Calculated properties

When PdAuIn<sub>4</sub> in P4/mmm, tetragonal is calculated with DFT-r2SCAN, the theoretical band-gap energy is 0.0 eV.
When the Vac<sub>O</sub><sup>0</sup> defect (next to 1 V) in VNbW<sub>2</sub>O<sub>10</sub> in P4mm, tetragonal (28-atom host supercell, chemical potentials taken from the elemental phases) is calculated with r²SCAN+D3(BJ) (remark: doubtful: it includes the strain energy of another functional's geometry), the formation energy is 3.3 eV.
We ran DFT-HSE06 on Y<sub>2</sub>Co<sub>3</sub>Al in R-3m, rhombohedral and found that its theoretical band-gap energy is 0.0 eV.
We ran PET-OMat-S (machine-learned potential) on the Ga<sub>As</sub><sup>0</sup> defect (site 2 of 8) in In<sub>3</sub>GaAl<sub>4</sub>As<sub>8</sub> in Cm, monoclinic (32-atom host supercell, chemical potentials taken from the elemental phases) and found that its formation energy is 2.1 eV.
We ran DFT-HSE06 on MgHg<sub>3</sub>S<sub>4</sub> in P-43m, cubic and found that its hole eff. mass (directional harmonic avg.) is 0.332 m_0.
When a (100)-oriented NbNiGe surface in Pnma, orthorhombic (9.4 Å thick film) is calculated with vdW-DF3-opt1, the electron work function is 4.9 eV.
We ran DFT-HSE06 on the (10-10) surface of PdNi5 in P-62m (15.1 Å film) (remark: doubtful: it includes the strain energy of another functional's geometry) and found that its surface energy per unit area is 1.4 J m-2.
We ran DFT-r2SCAN on Ni<sub>2</sub>Al<sub>5</sub> in C2/c, monoclinic (remark: doubtful: it includes the strain energy of another functional's geometry) and found that its E<sub>form</sub> is -0.4 eV/atom.